First-principles data

## (100) TlLi2AsS4 surface [No. 121], 13.2 Å thin film
HSE12+SOC results
ionization potential (IP): 6.67 eV

## (001) Fe2Mn surface [No. 69], 6.0 Å thin film
LDA results
electron work function: 4.95 eV

## Al3PdCa3Ge2 [No. 189]
PBEsol results
atomic volume: 20.0 A^3/atom

## GaPd3Ca2 [No. 166]
MVS results
density of states within about 0.4 eV of the Fermi energy: 0.382 states/eV per atom

## strontium tungstate [No. 15], In_W defect, 1 out of 4
r2SCAN results
net μ_spin per cell: 3 μB
maximum local spin moment: 0.806 μB

## (110) SnCsSb surface [No. 12], 8.4 Å thin film
WC results
electron affinity χ: 3.05 eV

## ilmenite-type calcium stannate, Ga_Sn defect, doped with 25% gallium
rev-vdW-DF2 results
net μ_spin per cell: 0.997 μB
maximum local spin moment: 0.147 μB

## (100) In5N2PAs2 surface [No. 44], 7.8 Å thin film
r2SCAN results
ionization potential (IP): 5.25 eV

## Ga5PdSc [No. 123]
OFR2 results
density of states within about 0.4 eV of the Fermi energy: 0.335 states/eV per atom

## ZnLaSi [No. 187]
HSE06 results
remark: doubtful: it includes the strain energy of another functional's geometry
heat of formation: -0.71 eV atom⁻¹

## Ga2BP3 [No. 8]
PBEsol results
lowest optical phonon frequency at Γ (imaginary shown as negative): 97.37 cm⁻¹

## manganese disilicide [No. 139]
LDA results
net spin moment: 0.28 Bohr magnetons per atom

## Ti4ZrS10 [No. 164], Se_S defect (site 3 of 5), 1 out of 30
r2SCAN+D3(BJ) results
lattice parameter a: 3.468 Å
lattice parameter c: 28.65 Å
average distance from the impurity site to the 3 nearest atoms: 2.559 Å
volumetric strain based on volume per atom: 0.501 %

## Pd7BiTe2 [I4/mmm], (100) surface, 6.5 Å film
r2SCAN results
surface energy σ: 0.68 J/m^2

## PbMg2F6 [No. 162]
HSE06 results
theoretical width of the largest electronic gap close to EF: 6.748 eV
theoretical energy gap between occupied and unoccupied states: 6.748 eV

## stannite-type copper cadmium tin selenide, Mn_Cu defect, doped with 6.25% manganese
HSE06 results
net μ_spin per cell: 5.999 μB
maximum local spin moment: 4.457 μB

## Sc3TiFe8 [R3m], neutral Sc vacancy (next to 12 Fe, 1 Sc and 3 Ti), 36-atom cell, from the pure elements
r2SCAN+rVV10 results
remark: doubtful: it includes the strain energy of another functional's geometry
E_form: 4.65 eV

## Al2YbGe2 [No. 164], V_Yb^{0} defect, 30-site supercell, all Δμ = 0 relative to the elemental phases
PBEsol results
E_form: 3.00 eV

## WTi2Hf3 [No. 65]
WC results
remark: doubtful: the cell and its end members may not have kept one structure
ΔE_mix vs. Cmmm Ti5W and Cmmm Hf5W: 39.80 meV atom⁻¹

## InSbSTe2 [No. 6], 2D sheet, thickness of 2 layers
MS-PBEl results
remark: doubtful
ionization potential (IP): 5.29 eV

## HfBa2Se4 [No. 11], V_Se^{0} defect (site 1 of 3), 28 atoms per supercell
HSE06 results
theoretical width of the largest electronic gap close to EF: 2.167 eV
theoretical energy gap between occupied and unoccupied states: 0.833 eV

## K2LaO6At [Fm-3m], (110) surface, 6.1 Å film
r2SCAN results
electron affinity χ: 4.29 eV

## FePt5 [P-62m], (10-10) surface, 4.1 Å film
HSE06 results
remark: doubtful: it includes the strain energy of another functional's geometry
surface energy σ: 2.00 J/m^2

## infinite-layer CuSrO2, Re_Sr defect, 1 out of 8
r2SCAN+D3(BJ) results
density of states within about 0.4 eV of the Fermi energy: 0.169 states/eV per atom
electron spin polarization in an energy window around EF: -16.86 %

## (100) Al2Sc2La surface [No. 127], 17.0 Å thin film
r2SCAN results
average nearest-neighbor distance: 2.968 Å
film thickness (nucleus to nucleus): 15.62 Å
minimum distance between any two atoms: 2.900 Å

## Ti2NbTa3C6 [No. 156], V_Ta^{0} defect (site 1 of 3), 48 atoms per supercell
PBEsol results
density of states within about 0.4 eV of the Fermi energy: 0.283 states/eV per atom

## (11-20) Ta2Hf2CN3 surface [No. 164], 7.7 Å thin film
r2SCAN+D3(BJ) results
theoretical energy band gap: 0.00 eV

## Al2ZnPt3Zr3 [No. 38]
r2SCAN+SOC results
remark: doubtful: it includes the strain energy of another functional's geometry
heat of formation: -1.07 eV atom⁻¹

## yttrium disilicate [No. 11], Ti_Y defect, 1 out of 8
HSE06 results
lattice parameter a: 5.016 Å
lattice constant b: 8.002 Å
lattice parameter c: 7.320 Å
average distance from the impurity site to the 7 nearest atoms: 2.270 Å
volumetric strain based on volume per atom: -1.872 %

## LaYSbBi [No. 160]
HISS results
density of states within about 0.4 eV of the Fermi energy: 0.087 states/eV per atom

## D024 Pt3Ti, Bi_Ti defect (site 2 of 2), 1 out of 12
r2SCAN+SOC results
ΔE_sub: 4.30 eV

## Lu2Au2Sn [P42/mnm]
HISS results
density of states within about 0.4 eV of the Fermi energy: 0.279 states/eV per atom